First-principles data

| Formula | Space group | Case | Functional | Surface energy [J/m²] |
|---|---|---|---|---|
| InTe | Fm-3m | (110) surface, ending in InTe over InTe | r2SCAN+rVV10 | 0.47 |
| N4 Th3 (01-15) surface | R-3m, #166 | outermost layer N, subsurface ThN | r2SCAN | 1.00 |
| Ge2 Se3 (01-111) surface | R-3m, #166 | outermost layer Se, subsurface Ge | r2SCAN+rVV10 | 0.31 |
| C14 YOs2 | P63/mmc | (0001) surface, ending in half a plane of Os over Y | r2SCAN | 2.17 |
| La1 N1 Pd1 Si1 (111) surface | P4/nmm, #129 | outermost layer Si, subsurface LaN | r2SCAN | 1.13 |
| γ-Nb4N3 (101) surface | - | outermost layer half a layer of Nb, subsurface NbN | r2SCAN | 2.62 |
| ilmenite-type ZnSiO3 (0001) surface | R-3, #148 | outermost layer Zn, subsurface 3 O | r2SCAN | 0.69 |
| Sr3Ga2P4 | C2/c | (110) surface, ending in GaP over Sr | r2SCAN | 0.71 |